At the r2SCAN+rVV10 level, Ga<sub>2</sub>SiS (space group I-42d) shows a formation energy of -0.33 eV per atom. At the derived from G₀W₀@HSE06 level, MgIn2SnN4 (space group I-42m) shows a widening of HSE06's gap by G0W0 of 0.36 eV. According to derived from diffusion Monte Carlo on cohesion (with LDA's fixed nodes) and from the RPA on formation and cohesion (on r2SCAN's orbitals), NaTeF<sub>5</sub> (space group Pnma) has a shortfall of the RPA's cohesive energy of 0.09 eV per atom. According to revTPSS, La2Os (space group Pnma) has a magnetic moment of 0.00 μB per atom. According to r2SCAN, Ba3BeO4 (space group R-3c) has a magnetic moment of 0.00 μB per atom. According to r2SCAN+rVV10, Sr3AsP2 (space group P-62m) has a formation energy of -1.26 eV per atom. At the r2SCAN level, the (011) surface plane of NiTi<sub>2</sub>Zr (space group Cmcm) (nonmagnetic calculation) shows a surface energy of 2.14 J/m². At the r2SCAN level, GaCu<sub>4</sub>Ni<sub>15</sub> (space group P4/mmm) shows a bulk modulus of 205 GPa.